DFT results

| Formula | System | Functional | Remark | Stable charge q for EF at the VBM of monoclinic HfO2 [e] | Lowest-formation-energy charge state for EF at the conduction band edge of m-HfO2 [e] |
|---|---|---|---|---|---|
| oxygen interstitial near the interface between monoclinic HfO2(001) and amorphous SiO2 | 2.2 Å into the monoclinic HfO2 from interface 1, bonded to 2 Hf + 1 O at charge +2, bonded to 2 Hf + 1 Si at charge -2 | HISS | one site in one model; shallow levels aren't counted; the defect moves or rebonds away from this site; its depth differs with its charge | 2 | -2 |